DFT results

compound	case	functional	remark	log10 of the equilibrium fractional coverage by the intact molecule, ignoring reactions (250 °C)
a-HfO₂ slab with 6.7 surface OH per nm²	(cyclopentadienyl)tris(dimethylamido)hafnium adsorbed, 1.19 nm² cell, gas at 10 Pa	transition-state theory on ωB97M-V//r2SCAN+rVV10	not checked against measurements; includes a rearrangement of the surface; one patch of a glass that a learned potential made	-2.4
amorphous SiO2 with 4.1 OH per nm²	tetrakis(dimethylamido)titanium adsorbed, 1.45 nm² cell, gas at 10 Pa	transition-state theory on ωB97M-V//r2SCAN+rVV10	not checked against measurements; one patch of a glass that a learned potential made; the slab has a lower form	-5.4
bare TiN(100)	tricarbonyl(trimethylenemethane)ruthenium adsorbed on a full inhibitor layer of ethanethiol (bound by EtSH → C2H5S* + ½ H2; 5.0 per nm²), 1.78 nm² cell, gas at 10 Pa	transition-state theory on optB88-vdW//r2SCAN+rVV10	not checked against measurements; its electronic state is in doubt; with estimated vibrations	-9.3
bare Ru(0001) surface	bis(ethylcyclopentadienyl)ruthenium adsorbed on a full inhibitor layer of methanesulfonic acid (bound by MeSO3H → CH3SO3* + ½ H2; 5.7 per nm²), less one molecule per cell,, 1.57 nm² cell, gas at 10 Pa	transition-state theory on optB88-vdW//r2SCAN+rVV10	not checked against measurements; with estimated vibrations	-5.4
bare W(110) surface	tetrakis(dimethylamido)hafnium adsorbed on a full inhibitor layer of acetic acid (bound by AcOH → C2H3O2* + ½ H2; 7.4 per nm²), 1.48 nm² cell, gas at 10 Pa	transition-state theory on rev-vdW-DF2//r2SCAN+rVV10	not checked against measurements; with estimated vibrations	-11.2
a-Al₂O₃ slab with 7.2 surface OH per nm²	Mo(C6H6)2 adsorbed, 1.11 nm² cell, gas at 10 Pa	transition-state theory on r2SCAN+rVV10	not checked against measurements; a structure isn't fully relaxed; one patch of a glass that a learned potential made; the slab has a lower form	-4.6
β-Si3N4(0001) with 6.0 OH and 6.0 NH per nm²	H2O adsorbed on a full inhibitor layer of bis(dimethylamino)dimethylsilane (bound by SiMe2(NMe2)2 + H* → SiC4H12N* + C2H7N; 2.0 per nm²), 1.50 nm² cell, gas at 10 Pa	transition-state theory on ωB97M-V//r2SCAN+rVV10	r2SCAN+rVV10 missed its lab check on layers' densities and losses; the slab has a lower form	-10.2
bare Mo(110) surface	tetrakis(dimethylamido)molybdenum adsorbed on a full inhibitor layer of acetylacetone (enol) (bound by Hacac → C5H7O2* + ½ H2; 3.3 per nm²), less one molecule per cell,, 1.54 nm² cell, gas at 10 Pa	transition-state theory on r2SCAN+rVV10	not checked against measurements; with estimated vibrations	-6.7